Simulation summary

| compound | space group | case | method | remark | result | experimental value |
|---|---|---|---|---|---|---|
| tetragonal ordered Cd0.5Hg0.5Te | P-4m2 | +2% biaxial (100) strain at constant perpendicular cell length | DFT (PBEsol) | - | calculated bandgap energy 0.0 eV | - |
| GaTe | - | 2D sheet | rSCAN | - | min. optical phonon freq. at Γ (imag. as negative) 46.70 1/cm | - |
| tetragonal ordered Hf0.5Zr0.5O2 | P-4m2 | +3.6% shear deformation between [001] and [110] | DFT (PBEsol) | doubtful | static εr 49 | Hf0.5Zr0.5O2 (alloy, mixed orthorhombic/tetragonal): static permittivity 61 (298 K, 10 nm ALD film, oxygen-deficient (0.1 s ozone dose), 1 kHz, zero bias, small-signal capacitance) |
| rock-salt YN | Fm-3m | - | B3LYP | - | calculated bandgap energy 1.6 eV | band gap 1.5 eV |
| B27 TiSi | - | uniaxially strained by +3% along [001] | PET-OMat-S (machine-learned potential) | - | volume 15 Å^3/atom | - |
| tetragonal Hf2GeSiTe2 | P-4m2 | - | DFT (PBEsol) | - | E_f -0.7 eV/atom | - |
| orthorhombic Fe2NbZr | Amm2 | - | r2SCAN meta-GGA | - | E_f 0.2 eV/atom | - |
| monoclinic VZrSe2Te2 | Pm | - | r2SCAN+rVV10 | - | volume 26 Å^3/atom | - |